Au1 Pd1 Rh1 Zr1 [Pmmm] by PBEsol+DMFT => long-time d-shell moment in the paramagnet (maximum over sites) 0.016 Bohr magnetons, largest instantaneous d-electron local moment 1.175 Bohr magnetons, quasiparticle mass enhancement factor m*/m_b 1.016
Ca1 Ru2 Sb2 [I4/mmm], on the lattice of LaRu2Sb2 by MS-PBEl => DOS within ~0.2 eV of E_F 0.338 states/eV per atom
Lu1 O4 Sb1 [Cmmm] by r2SCAN => V/N 13 Å³/atom
S2 Ti1 [P42/mnm] by LDA => DOS within ~0.2 eV of E_F 0.154 states/eV per atom
rutile NbO2 [P42/mnm], on the lattice of MoO2 by MACE-MPA-0 (machine-learned potential) => softest optical mode frequency at q = 0 (negative if unstable) -66.21 cm⁻¹
Ag1 Cl3 F3 Sn1 Tl1 [P1] by SevenNet-l3i5 (machine-learned potential) => polycrystalline shear wave velocity 0.908 km s⁻¹, Debye temperature from elastic constants 102.4 K
Cd1 Te4 Zn3 [P-4m2], -1.6% biaxial strain in the (001) plane by r2SCAN => softest optical mode frequency at q = 0 (negative if unstable) 36.73 cm⁻¹, relative permittivity ε_r (electronic contribution, averaged over directions) 7.800, directionally averaged long-wavelength refractive index 2.793
Al4 As3 In1 Sb2 [Imm2] by WC (remark: doubtful: it includes the strain energy of another functional's geometry) => formation energy per atom -0.3 eV/atom
Hf1 Y1 Zr1 [P3m1] by PBEsol => formation energy per atom 0.1 eV/atom
Sc5GaN6 [P2/m] by r2SCAN (remark: without LO-TO splitting) => maximum zone-center phonon frequency (no LO-TO splitting) 678 cm⁻¹
Hg3 Se2 Te1 [C222] by r2SCAN => density 7.806 g cm⁻³, mean nearest-neighbour (NN) spacing 2.707 Å, lattice parameter a 6.318 Å, lattice parameter b 18.92 Å, length of lattice vector c 6.315 Å, mean distance d_avg of the 4 nearest atoms from the Hg site 2.736 Å
Na1 P1 Rb2 [P63/mmc], +0.75% biaxial strain in the (0001) plane by PBEsol => softest optical mode frequency at q = 0 (negative if unstable) 54.28 cm⁻¹
Au3 Cs1 Te2 [P-3m1] by r2SCAN (remark: doubtful: it relaxed to a cell whose proportions differ from the given one's by over 8%) => directionally averaged hole effective mass (harmonic mean) 0.938 mₑ
Ag1 Ba1 O4 [P-1] by PBEsol (remark: doubtful: it relaxed to a cell whose proportions differ from the given one's by over 8%) => directionally averaged hole effective mass (harmonic mean) 2.595 mₑ, Hill-averaged shear modulus G_H 16.39 GPa, polycrystalline Young's modulus (Hill) 44.18 GPa, highest phonon frequency at q = 0 for the cell used in the calculation 1200 cm⁻¹, Poisson's ratio (Voigt–Reuss–Hill average) 0.348, longitudinal acoustic velocity (polycrystalline average) 3.586 km s⁻¹
Al4 Ca1 Cd1 [F-43m] by PET-OMAD-S (machine-learned potential) => bulk modulus B_0 58 GPa
Si2 Te1 [Cmcm] by SCAN => DOS within ~0.2 eV of E_F 0.078 states/eV per atom
As1 Pd1 Sc1 [F-43m] by LDA => stiffness matrix element C44 64.13 GPa, Poisson's ratio (Voigt–Reuss–Hill average) 0.340, longitudinal acoustic velocity (polycrystalline average) 5.253 km s⁻¹, polycrystalline shear wave velocity 2.587 km s⁻¹, Debye temperature from elastic constants 330.1 K
Ag3 Bi2 Fr1 Rb2 [R-3m] by r2SCAN (remark: without LO-TO splitting) => maximum zone-center phonon frequency (no LO-TO splitting) 171 cm⁻¹
Cu1 Mo2 Rh1 [Pmmm], on the lattice of Mo2RhPt by r2SCAN => DOS within ~0.2 eV of E_F 0.682 states/eV per atom, ⟨v_F⟩ 4.404 10⁵ m/s
N2 Si1 Zn1 [R-3m], +1% uniaxial strain along [11-20], other dimensions held by mBJ => calculated bandgap 3.5 eV
L10 AuCu [P4/mmm], -2% uniaxial strain along [100] by HSE06 => calculated bandgap 0.0 eV
Ca2OsO6 [P-3] by r2SCAN (remark: doubtful: two programs disagree under PBEsol) => relative permittivity ε_r (electronic contribution, averaged over directions) 7.107, directionally averaged long-wavelength refractive index 2.666
TaMoSiC3 [P3m1] by RPA@PBEsol (remark: doubtful: it includes the strain energy of another functional's geometry) => formation energy per atom 0.2 eV/atom
SrPdPt2O6 [Cmmm], +1.5% biaxial strain in the (100) plane by SevenNet-0 (machine-learned potential) => softest optical mode frequency at q = 0 (negative if unstable) 80.31 cm⁻¹